Computed values

With PBEsol, we obtain for B2 AlCo a mean density of states in a window of roughly ±0.2 eV centred on E_F of 0.455 states/eV per atom and a Fermi-surface average of v_F of 3.066 10⁵ m/s.

Calculations on tetragonal Ti4Co5Ni [P4/mmm] (uniaxially strained by +1.6% along [100]) with PBE (remark: doubtful) yield a mean density of states in a window of roughly ±0.2 eV centred on E_F of 1.118 states/eV per atom, a spin polarization near E_F of -9.32 %, a maximum local spin moment of 0.958 μ_B and an energy difference ΔE with respect to the unstrained lattice of 1.288 meV atom⁻¹.

With PBEsol, we obtain for hcp Ir [P63/mmc] (-2% biaxial strain in the (0001) plane) a mean density of states in a window of roughly ±0.2 eV centred on E_F of 1.085 states/eV per atom, an energy difference ΔE with respect to the unstrained lattice of 25.63 meV atom⁻¹ and a mean in-plane stress (negative in compression) of -15.02 GPa.

Calculations on orthorhombic Al2NAs [Pmn21] (uniaxially strained by +2% along [100]) with LDA yield a mean density of states in a window of roughly ±0.2 eV centred on E_F of 0.070 states/eV per atom, an energy difference ΔE with respect to the unstrained lattice of 2.326 meV atom⁻¹ and a longitudinal stress in uniaxial tension (+) or compression (−) of 2.494 GPa.

Calculations on L12 MgAg3 [Pm-3m] (+1.5% biaxial strain in the (001) plane) with optB88-vdW yield a mean density of states in a window of roughly ±0.2 eV centred on E_F of 0.285 states/eV per atom, a Fermi-surface average of v_F of 12.67 10⁵ m/s and a mean in-plane stress (negative in compression) of 1.043 GPa.

Calculations on tetragonal HfTiN2 [P4/mmm] with r2SCAN yield a mean density of states in a window of roughly ±0.2 eV centred on E_F of 0.396 states/eV per atom and a Fermi-surface average of v_F of 7.608 10⁵ m/s.

With PBE, we obtain for monoclinic WMo7 [P2/m] (biaxially strained by -0.8% in the (100) plane) a mean density of states in a window of roughly ±0.2 eV centred on E_F of 0.631 states/eV per atom, an energy difference ΔE with respect to the unstrained lattice of 2.645 meV atom⁻¹ and a mean in-plane stress (negative in compression) of -3.265 GPa.

With PBEsol, we obtain for tetragonal CrMoO6 [P4/mmm] (external pressure of 7.5 GPa) (remark: doubtful) a mean density of states in a window of roughly ±0.2 eV centred on E_F of 0.452 states/eV per atom.

Calculations on tetragonal NiAg2Cu4 [I4mm] (biaxially strained by -1.5% in the (001) plane) with optB88-vdW yield a mean density of states in a window of roughly ±0.2 eV centred on E_F of 0.357 states/eV per atom.

With LAK, we obtain for rhombohedral NiCoSi4 [R-3m] (external pressure of 1.5 GPa) a mean density of states in a window of roughly ±0.2 eV centred on E_F of 0.165 states/eV per atom.

Calculations on PtAu [Pm-3m] with PBEsol yield a mean density of states in a window of roughly ±0.2 eV centred on E_F of 0.713 states/eV per atom, a Fermi-surface average of v_F of 4.606 10⁵ m/s and an energy per atom referenced to the Pm structure of 64.52 meV atom⁻¹.

With LDA, we obtain for Cd2BiBr [R-3m] (at 2 GPa) a mean density of states in a window of roughly ±0.2 eV centred on E_F of 0.316 states/eV per atom and a Fermi-surface average of v_F of 7.868 10⁵ m/s.